Calculated properties

Calculations on 1-octanethiol adsorbed on a-HfO2 slab with 6.7 surface OH per nm² (slab cell with a surface area of 2.39 nm²) with transition-state theory on rev-vdW-DF2//r2SCAN+rVV10 (remark: not checked against measurements; one patch of a glass that a learned potential made) yield an Arrhenius activation energy E_a,des for desorption of the intact molecule, T = 250 °C of 1.17 eV, a lg(k_des/s⁻¹), molecular desorption, T = 150 °C of 5.6, a lg(k_des/s⁻¹), molecular desorption, T = 250 °C of 8.3, a lg(k_des/s⁻¹), molecular desorption, T = 350 °C of 10.1 and a lg(k_des/s⁻¹), molecular desorption, T = 450 °C of 11.4.

With transition-state theory on rev-vdW-DF2//r2SCAN+rVV10, we obtain for the reaction Ru(EtCp)(NC4H4) → C11H12NRu* + H* (by C-H scission, on the surface's metal atoms; Ru(EtCp)(NC4H4) = (ethylcyclopentadienyl)(pyrrolyl)ruthenium) at a full inhibitor layer of aniline (bound by aniline → C6H6N* + ½ H2; 4.5 per nm²) on bare TiN(100) surface (lateral cell area 1.78 nm², under 10 Pa of gas) (remark: not checked against measurements; from a constrained structure, not a true saddle; its electronic state is in doubt; the inhibitors move aside, over an unknown barrier; with estimated vibrations) an Arrhenius activation energy of the surface reaction starting from the adsorbed state at 250 °C of 4.72 eV and a decadic logarithm of the rate coefficient in s⁻¹ for reaction out of the adsorbed state at 250 °C of -32.3.